Simulation summary

Compound  Space group  Method  Result
CrCsP$_{2}$Se$_{4}$S$_{3}$  C2, No. 5  r²SCAN+rVV10  Cr NQCC (absolute value) 0.795 MHz; highest pure quadrupole resonance frequency of chromium 0.450 MHz; EFG V$_{zz}$ (P) 3.19 ×10²¹ V/m²; η of the EFG at P 0.22
La$_{6}$Ge$_{2}$BiSe$_{3}$  C2/m, No. 12  r²SCAN+rVV10  average volume per atom 30.6 A^3/atom
Cs$_{2}$HAsO$_{4}$·2H$_{2}$O  P2$_{1}$/c, No. 14  r2SCAN  r2SCAN band gap without spin-orbit coupling 4.93 eV
Cu$_{2}$Ca$_{3}$Sb$_{3}$  Cmcm, No. 63  r2SCAN  L* (CIELAB colour) 68; color coordinate a* 3; yellowness (b*) -7; C*$_{ab}$ 8
PaRuGa2  P21/m  r2SCAN  intraband plasma frequency 2.97 eV; RMS Fermi velocity 3.06 ×10⁵ m/s; resistivity–mean free path product (ρλ) 18.1 ×10⁻¹⁶ Ω m²; lowest Drude plasma frequency 2.14 eV; largest principal plasma frequency 3.64 eV; ρλ product along the best axis 13.1 ×10⁻¹⁶ Ω m²
BiAg$_{5}$Ba$_{2}$S$_{6}$  C2/m, No. 12  r2SCAN  second-order elastic constant C$_{44}$ 13.1 GPa; second-order elastic constant C$_{55}$ 21.9 GPa; second-order elastic constant C$_{66}$ 27.8 GPa; second-order elastic constant C$_{15}$ 6.4 GPa; second-order elastic constant C$_{25}$ -2.1 GPa; second-order elastic constant C$_{35}$ 13.9 GPa
ZrScY$_{2}$  P4mm, No. 99  r2SCAN  ΔH$_{f}$ 0.12 eV/atom
RbRa4O5  C2/m  r2SCAN  mean atoms-in-molecules (AIM) basin volume for Rb 25.6 Å³; mean atoms-in-molecules (AIM) basin volume for Ra 28.8 Å³; mean atoms-in-molecules (AIM) basin volume for O 18.3 Å³